First-principles data

crystal; system; functional; remark; result
amorphous indium-gallium oxide (2:1 In:Ga); O atom (neighbours In at 2.16 Å (which has 5 O), In at 2.21 Å (6 O), In at 2.22 Å (6 O), In at 2.31 Å (5 O)), quenched sample no. 3, free of defects; LAK ΔSCF on r²SCAN geometries; "not checked against measurements; a learned potential made the glass"; XPS chemical shift ΔEb of the O 1s level relative to its mean in the defect-free film -0.09 eV
SiO2(101) (α-cristobalite, single SiOH: 4.9 nm⁻²); "N atom (in C8H17N2Ni; bonded to 2 C and Ni; accepting an H bond from O; one of 2 alike) of the adsorbed product of the step O-H* + Ni(iPr-amd)2 → O-Ni(iPr-amd)* + HiPr-amd (iPr-amd = N,N'-diisopropylacetamidinato), adsorbate coverage of 0.61 per nm²"; r²SCAN ΔSCF on r²SCAN+rVV10 geometries; "its lab check passed, but had no case like this; the product may have lower forms"; N 1s binding energy (referenced to the vacuum level of the adsorbate-free surface, calibrated to one measured line) 403.63 eV